Calculated properties

r²SCAN+rVV10 gives Sr5YS6 (C2/m) an elastic constant (C44) of 52.2 GPa, an elastic constant (C55) of 51.9 GPa, an elastic constant (C66) of 40.9 GPa, an elastic constant (C15) of -15.5 GPa, an elastic constant (C25) of 16.4 GPa and an elastic constant (C35) of 0.2 GPa. r²SCAN+U gives RbNa2Mn3(P2O7)2Cl (C2/c) an elastic constant (C11) of 107 GPa, an elastic constant (C12) of 37.3 GPa, an elastic constant (C13) of 50.5 GPa, an elastic constant (C22) of 118 GPa, an elastic constant (C23) of 35.5 GPa and an elastic constant (C33) of 107 GPa. r²SCAN+rVV10 predicts that antifluorite sodium polonide has an elastic constant (C11) of 31.9 GPa, an elastic constant (C12) of 12.7 GPa and an elastic constant (C44) of 11.6 GPa. r2SCAN gives Ni9RhPt2 (P4/mmm) an elastic constant (C11) of 313 GPa, an elastic constant (C12) of 176 GPa, an elastic constant (C13) of 178 GPa, an elastic constant (C33) of 311 GPa, an elastic constant (C44) of 124 GPa and an elastic constant (C66) of 122 GPa. r2SCAN gives Ca5MgIn6 (Immm) an elastic constant (C44) of 36.6 GPa, an elastic constant (C55) of 6.2 GPa and an elastic constant (C66) of 32.2 GPa. r2SCAN predicts that baghdadite (Ca<sub>3</sub>ZrSi<sub>2</sub>O<sub>9</sub>) has an elastic constant (C44) of 60.3 GPa, an elastic constant (C55) of 60.1 GPa, an elastic constant (C66) of 59.1 GPa, an elastic constant (C15) of 18.4 GPa, an elastic constant (C25) of -8.7 GPa and an elastic constant (C35) of 4.1 GPa. r²SCAN+U gives MgTi<sub>11</sub>O<sub>20</sub> (Cm) an elastic constant (C11) of 298 GPa, an elastic constant (C12) of 124 GPa, an elastic constant (C13) of 142 GPa, an elastic constant (C22) of 283 GPa, an elastic constant (C23) of 95.7 GPa and an elastic constant (C33) of 277 GPa. r2SCAN predicts that BaPd<sub>4</sub>P<sub>2</sub> (Cmmm) has an elastic constant (C11) of 148 GPa, an elastic constant (C12) of 74.1 GPa, an elastic constant (C13) of 18.6 GPa, an elastic constant (C22) of 96.3 GPa, an elastic constant (C23) of 78.9 GPa and an elastic constant (C33) of 140 GPa. r2SCAN predicts that Sr<sub>3</sub>Zn<sub>4</sub>Ga<sub>2</sub> (C2/m) has an elastic constant (C46) of -1.4 GPa. r2SCAN predicts that AuInS (P21/c) has an elastic constant (C46) of -5.7 GPa. r2SCAN gives LuB12 (Fm-3m) an elastic constant (C11) of 435 GPa, an elastic constant (C12) of 120 GPa and an elastic constant (C44) of 253 GPa. r2SCAN predicts that BaSi(PO4)2 (C2/m) has an elastic constant (C11) of 144 GPa, an elastic constant (C12) of 80.0 GPa, an elastic constant (C13) of 28.8 GPa, an elastic constant (C22) of 310 GPa, an elastic constant (C23) of 49.2 GPa and an elastic constant (C33) of 145 GPa. r2SCAN predicts that PrNi3In6 (Pmmn) has an elastic constant (C44) of 34.0 GPa, an elastic constant (C55) of 49.3 GPa and an elastic constant (C66) of 60.1 GPa. r2SCAN gives Ni<sub>4</sub>AgAl<sub>5</sub> (P4/mmm) an elastic constant (C11) of 225 GPa, an elastic constant (C12) of 123 GPa, an elastic constant (C13) of 129 GPa, an elastic constant (C33) of 184 GPa, an elastic constant (C44) of 100 GPa and an elastic constant (C66) of 113 GPa. r²SCAN+rVV10 gives AuRhTe4 (P2/m) an elastic constant (C11) of 59.9 GPa, an elastic constant (C12) of 34.4 GPa, an elastic constant (C13) of 10.3 GPa, an elastic constant (C22) of 143 GPa, an elastic constant (C23) of 28.2 GPa and an elastic constant (C33) of 65.6 GPa. r2SCAN gives Sc<sub>2</sub>ZrAl (P4/mmm) an elastic constant (C11) of 137 GPa, an elastic constant (C12) of 31.4 GPa, an elastic constant (C13) of 67.5 GPa, an elastic constant (C33) of 95.8 GPa, an elastic constant (C44) of 83.4 GPa and an elastic constant (C66) of 54.5 GPa.